First-principles data

At the LDA level, P on the Se site (P$_{Se}$) in ZrTiS$_{3}$Se [P3m1] (1 in every 4 substituted) (remark: doubtful: it includes the strain energy of another functional's geometry) shows an energy of substitution of 1.62 eV.

At the PBE level, a neutral vacant Co site (Va$_{Co}$) in Na$_{2}$CoSnO$_{4}$ [C2/m] (relative to the pure elements, supercell of 32 atoms) shows an E$_{form}$ of 0.52 eV.

At the r2SCAN+SOC level, an ultrathin sheet of ordered Zr$_{0.5}$Ti$_{0.5}$Se$_{2}$ shows an electronic DOS in a window of about ±0.4 eV centered on the Fermi energy of 0.132 states/eV per atom.

According to PBEsol+D3(BJ), N on the S site (N$_{S}$) in ordered ZnS$_{0.5}$Se$_{0.5}$ [P6$_{3}$mc] (1 in every 8 substituted) (remark: doubtful: it includes the strain energy of another functional's geometry) has an energy of substitution of 2.57 eV.

At the PBE level, the (010) surface plane of GeSi$_{2}$N$_{4}$ [P2$_{1}$/m] (7.5-Å-thick slab) shows an average nearest-neighbor distance of 1.716 Å, a z$_{max}$ − z$_{min}$ of the slab's atomic positions of 6.548 Å and a shortest interatomic distance of 1.613 Å.

According to PBE+D3(BJ), an ultrathin sheet of ordered HfS$_{1.5}$Se$_{0.5}$ [Cm] (1-layer slab) has a calculated band-gap energy of 0.83 eV.

According to PBEsol, In$_{2}$GaAlSb$_{3}$As [Cm] has an E$_{f}$ of -0.12 eV per atom.

At the vdW-DF-cx level, a neutral vacant In site (Va$_{In}$) (8-fold site) in In$_{5}$Bi [R$\bar{3}$m] (bismuth-rich, 24 atoms/cell) (remark: doubtful: it includes the strain energy of another functional's geometry) shows an E$_{form}$ of 0.61 eV.

At the r2SCAN+D3(BJ) level, an ultrathin sheet of ordered W$_{0.5}$Mo$_{0.5}$Te$_{2}$ [Pmn2$_{1}$] (1-layer slab) shows a work function φ of 4.64 eV.

Experimentally, GaN (P63mc) has an ionisation energy of 7.5 eV (p-type; sum of electron affinity and band gap). At the LDA level, the (10$\bar{1}$0) surface plane of wurtzite GaN (11.2-Å-thick slab) shows an ionization energy of 6.04 eV.

At the PBE level, a film with its surfaces parallel to the (10$\bar{1}$0) planes of CaLi$_{2}$ (roughly 11 Å in thickness, outermost Ca sites occupied by Ba) shows an electronic DOS in a window of about ±0.2 eV centered on the Fermi energy of 0.742 states/eV per atom.

At the PBE level, the (11$\bar{2}$0) surface plane of HgSnN$_{2}$ [R3m] (7.1-Å-thick slab) shows an ionization energy of 5.18 eV.

At the PBEsol level, InCu3O2 [R-3m] shows a softest optical mode frequency at q = 0 (negative if unstable) of 73.88 1/cm.

According to PBEsol, the (010) surface plane of TaW$_{3}$Mo [Fmm2] (4.5-Å-thick slab) has a work function φ of 4.69 eV.

At the optB88-vdW level, a film with its surfaces parallel to the (10$\bar{1}$0) planes of PtSn (around 7 Å in thickness) shows a work function φ of 4.29 eV.

At the PBE+D3(BJ) level, CaMgCl$_{4}$ [C2/m] shows a ρ of 2.296 g/cm^3, an average nearest-neighbor distance of 2.552 Å, an average distance between Mg and its 6 nearest neighbours of 2.541 Å and an average distance between Ca and its 6 nearest neighbours of 2.713 Å.

According to MACE-MPA-0 (machine-learned potential), MoWSi4 [Cmmm] has a cell volume per atom of 13.5 Å³/atom.

At the MACE-MPA-0 (machine-learned potential) level, Bi substituting for Te (site 1 of 3) in Cd5Hg2SeTe6 [Imm2] (1 in 12) shows an energy of substitution of 1.26 eV.

According to PET-OMAD-S (machine-learned potential), the (11-20) surface of PtPd2Bi3 [R-3c] (7.4 Å film) has a surface formation energy of 0.67 J/m2.

At the PBEsol level, the (001) surface plane of Pd$_{4}$S [P$\bar{4}$2$_{1}$c] (11.1-Å-thick slab) shows a surface formation energy of 1.56 J/m2.

According to PET-OMAD-S (machine-learned potential), ordered In$_{0.5}$Ga$_{0.5}$Sb [P3m1] has a bulk modulus B$_{0}$ of 44 GPa.

According to revPBE, FeCoB [Fmmm] has an electronic DOS in a window of about ±0.4 eV centered on the Fermi energy of 0.847 states/eV per atom, an electron spin polarization in an energy window around E$_{F}$ of -26.92 % and a max. atomic spin moment m$_{s}$ of 1.799 Bohr magnetons.

According to SevenNet-0 (machine-learned potential), ZnGeN$_{2}$ [R3m] has a bulk modulus B$_{0}$ of 156 GPa.

According to MACE-MPA-0 (machine-learned potential), a neutral Mo-on-Si antisite (site 2 of 4) in MoSi4C5 [P3m1] (40-atom cell, from the pure elements) has an E$_{form}$ of 3.66 eV.